First-principles data

formula & space group & system & theory & density of electronic states g(E) within roughly 0.4 eV on either side of the Fermi level [states/eV per atom] & elastic strain energy [meV atom⁻¹] & avg. in-plane stress (+ = tension) [GPa] \\
\hline
rhombohedral Ag$_6$SeO$_6$ & R$\bar{3}$, rhombohedral & (11$\bar{2}$0)-plane biaxial strain: -1% & PBEsol & 0.224 & 0.777 & -0.806 \\